bare Si(100), with buckled dimers (p(2×2)), N atom (in C4H10N; bonded to 2 C, and to Si of the surface) of reacted Ta(NtBu)(NEt2)3 (split into C12H29N3Ta (on Si) and C4H10N (on Si)), coverage 0.42 per nm² by r2SCAN on r2SCAN+rVV10 geometries (remark: other products may be lower) => Bader charge of N (ground state) -1.56 e, Bader charge of N (with the core hole, counting its charge) -1.35 e, adsorbate's gain of Bader electrons with the core hole (which overstates the charge transfer) 0.19